| Compound | Symmetry | Functional | Result |
|---|---|---|---|
| Y2HfTe4S | Pnma | r2SCAN+rVV10 | magnetization M 0.0 Bohr magnetons per atom |
| RbLi2Bi2SbSe3S3 | C2/m | HSE06 hybrid DFT | calculated minimum direct band gap 1.92 eV; calculated band-gap energy (incl. SOC) 1.31 eV |